Task: estimate the r2SCAN result for the neutral Eu vacancy in EuZnGe (space group P6<sub>3</sub>/mmc) (Eu-rich).
Answer: E<sub>f</sub> (unrelaxed) 3.55 eV and variation of the total magnetic moment -8.8 μ_B

Q: What does r2SCAN give for the neutral Se vacancy in Pd<sub>5</sub>InSe (space group P4/mmm) (Se-rich)?
A: The E<sub>f</sub> (unrelaxed) is 1.93 eV and the variation of the total magnetic moment is 0.0 μ_B.